First-principles data

| Compound | Space group | Theory | Free-carrier plasma energy without interband screening [eV] | Smallest eigenvalue of the unscreened plasma frequency tensor [eV] | Lowest bulk plasmon energy [eV] | Quasi-static Q_LSPR (−ε1/ε2) at 633 nm | Solar absorptivity of the opaque material [%] | Visible light transmission (VLT) through a 10 nm film [%] |
|---|---|---|---|---|---|---|---|---|
| ScMg12 | I4/mmm | DFT-r2SCAN | 4.52 | 4.15 | 10.89 | 1.1 | 21 | 17 |